Computed values

Calculations on a C atom (in C3H9AlNO; bonded to 3 H and C; one of 2 alike) of the adsorbed product of the step O-AlMe(OiPr)* + NH3 → O-Al(NH2)(OiPr)* + CH4 (earlier: AlMe2(OiPr) monomer binds at O-H and loses Me as CH4) on α-cristobalite SiO2(101) with 4.9 single silanols per nm² (coverage 0.61 per nm²) with HSE06 ΔSCF on r2SCAN+rVV10 geometries (remark: not checked against measurements; the product may have lower forms) yield a C 1s binding energy minus that of C bonded to 3 H and one C in gaseous AlMe2(OiPr) of -0.23 eV.